Simulation summary

At the HSE06 level, the Pt–Se complex (Pt_Si–Se_Si) in Si (charge +1, spin 1/2, about C1 symmetry, nucleus: Si with 4 Si at 2.35 to 2.36 Å, 5.97 Å from the atom with the most spin) (remark: sensitive to the k-mesh; rough, as it's sensitive to the k-mesh; the isotropic part lacks core polarization) shows an eigenvalue of A(²⁹Si) closest to zero of -18.8 MHz, a ²⁹Si A-tensor principal component of second-largest magnitude of -19.4 MHz and a ²⁹Si HF tensor principal value A_ii (largest in magnitude) of -29.8 MHz.
At the HSE06 level, the C–Cl complex (C_Si–Cl_C) in 4H-SiC [No. 186] (4H polytype, charge +2, spin 1/2, on the hexagonal site of Si and the quasi-cubic site of C, about Cs symmetry, nucleus: Si with 4 C at 1.88 to 1.94 Å, 3.06 Å from the atom with the most spin, mean of 2 alike) (remark: the isotropic part lacks core polarization) shows an eigenvalue of A(²⁹Si) closest to zero of -28.0 MHz, a ²⁹Si A-tensor principal component of second-largest magnitude of -29.0 MHz and a ²⁹Si HF tensor principal value A_ii (largest in magnitude) of -34.0 MHz.